First-principles data

| Compound | Symmetry | Case | Method | Result |
|---|---|---|---|---|
| HfTi2S6 | P-31m | -1.5% biaxial strain in the (0001) plane | rVV10 | lowest optical phonon at the zone centre (negative if imaginary) 60.70 cm⁻¹ |
| PbSn2ZnS4 | No. 8 | -1.5% biaxial strain in the (100) plane | HSEsol | calculated smallest direct gap 1.498 eV; energy relative to the unstrained cell 1.967 meV/atom; mean in-plane stress, positive in tension -0.879 GPa |